DFT results

O_i near the SiO$_{2}$/4H-SiC interface on the polar c-plane faces (SiO$_{2}$/4H-SiC interface 1 (Si face, (0001)), 0.3 Å into the 4H-SiC, bonded to 1 C and 1 Si for q = 0, to 2 Si for q = -2) was studied in hybrid DFT (HSE06) (remark: one site in one model; one charge is only metastable; its rebonding leaves an atom further out short of a bond; this method missed its lab check; includes rebonding), where its vertical -1-to-0 level measured from the valence band maximum of 4H-SiC equals 0.07 eV, its reorganisation energy released in charge state 0 after vertical charge transition from -1 equals 3.29 eV and its mass-weighted structural difference between the equilibrium geometries in charge states 0 and -1 equals 10.1 amu^½ Å.